Compound; Space group; Case; lab value; Functional; Remark; Result
Mg6CdZnO8; P2/m; -; -; r²SCAN; -; "lattice constant a 5.240 Å; b 3.018 Å; c lattice constant 10.09 Å; conventional unit-cell parameter β 99.82 °"
ordered MgS0.8Te0.2; R-3m, no. 166; V_Mg⁰ (site 2 of 3), 30-atom cell; -; PBEsol; -; density of states within about 0.4 eV of the Fermi energy 0.151 states/eV per atom
As2Se3; C2/m, no. 12; V_Se⁰ (site 1 of 3), 30-atom cell, As-rich; -; r2SCAN+rVV10; doubtful: it includes the strain energy of another functional's geometry; energy of formation 1.2 eV
r-BN; R3m; neutral B vacancy, 50-atom cell; -; rVV10; -; "total spin magnetic moment of the cell 3 μ_B; maximum site-projected spin moment 0.394 μ_B"
TiAu2; I4/mmm, no. 139; -; -; PBEsol; -; "density of states within about 0.2 eV of the Fermi energy 0.607 states/eV per atom; average band velocity magnitude at E_F 2.049 10⁵ m/s; spin polarisation in the vicinity of the Fermi level 31.94 %; maximum site-projected spin moment 0.227 μ_B"
TiCu; -; slab cut parallel to the (001) plane, about 12 Å thick, with Ni for the outermost Ti; -; PBE; doubtful; density of states within about 0.2 eV of the Fermi energy 0.785 states/eV per atom
V3Co2NiSi3; P3m1; -; -; r²SCAN; -; "density of states within about 0.4 eV of the Fermi energy 0.403 states/eV per atom; spin polarisation in the vicinity of the Fermi level 45.98 %; maximum site-projected spin moment 0.839 μ_B"
ordered MnTe0.5Se0.5; R-3m, no. 166; V_Te⁰, 28-atom cell, from the pure elements; -; PBEsol; -; energy of formation 2.3 eV
MgZnO2; R-3m; (11-20) surface, 7.6 Å film; Mg0.5Zn0.5O (alloy): band gap = 4.5 eV (film); PBE+D3(BJ); -; computed electronic band gap 0.8 eV
Cs2LiInCl6; Fm-3m, no. 225; V_Cs⁰, 30-atom cell; -; PBE+D3(BJ); doubtful; "total spin magnetic moment of the cell 0.000 μ_B; maximum site-projected spin moment 0.000 μ_B"
CsRbTl2Bi4O8; C2; -; -; PBEsol; doubtful: it includes the strain energy of another functional's geometry; mixing energy relative to RbTlBi2O4 and CsTlBi2O4 in the C2 structure 1.667 meV/atom
ZnCo2S4; I41/amd; -; -; PBEsol; -; "lattice constant a 6.709 Å; c lattice constant 9.483 Å"
Pb6Se2STe3; Cm, no. 8; -; -; PET-MAD-S 1.6 (machine-learned potential); -; "transverse wave speed c_T in a polycrystalline solid 1.663 km s⁻¹; elastic Debye temperature θ_D 174.1 K"
Co2ZrSi2; Fmmm, no. 69; V_Co⁰, under -1% of biaxial strain in the (110) plane (on the ordered crystal's own axes), 25-atom cell, from the pure elements; -; r²SCAN; doubtful: it includes the strain energy of another functional's geometry; energy of formation 1.4 eV
Hf2N2S; P63/mmc, no. 194; (11-20) face, 5.4 Å film; -; PBE; -; CBM depth below vacuum 4.9 eV
ordered AlAs0.5Sb0.5; R3m, no. 160; (11-20) face, 6.3 Å film; -; LAK; doubtful: it includes the strain energy of another functional's geometry; specific surface energy 0.7 J m-2